W-site Nb next to a S-site C in an unsupported 2H-WS2 monolayer; r2SCAN+rVV10 (remark: not checked against measurements); formation energy when neutral (from bcc Nb, graphite, bcc W and α-S): 3.21 eV
Re substitutional at the In site of freestanding single-layer InSe; rev-vdW-DF2 (remark: not checked against measurements); E_f(q=0) relative to hcp Re and solid In: 3.88 eV